DFT-r2SCAN run on InGa4N5 [P1] finished: volume = 12 Å³ per atom
PBEsol+DMFT run on MnAuAg [I4mm] finished: calculated E_g = 0.0 eV
MACE-MPA-0+D3(BJ) (machine-learned potential) run on NaTaOCl4 [C2/m] finished: softest optical mode frequency at q = 0 (negative if unstable) = -49.55 cm-1
TM run on PdAu6In2 (100) [C2/m], thickness t = 8.9 Å (remark: doubtful) finished: electronic DOS in a window of about ±0.2 eV centered on the Fermi energy = 0.283 states/eV per atom
DFT-PBEsol run on TaNbC2 [P31m], neutral Nb vacancy (3-fold site), 36-atom cell, from the pure elements finished: formation enthalpy = 2.8 eV
rVV10 run on Bi2OS2 [C2/m] (remark: doubtful) finished: directionally averaged hole effective mass (harmonic mean) = 1.799 m₀
DFT-HSE06 run on InGaF6 [P-31c], neutral interstitial hydrogen atom (H_i), simulation box of 48 atoms finished: calculated largest energy gap near the Fermi level = 6.513 eV, calculated ε(lowest unoccupied) − ε(highest occupied) = 0.000 eV
DFT-PBEsol run on TiCoAl4 (010) [Amm2], thickness t = 5.9 Å finished: surface energy = 1.8 J m⁻²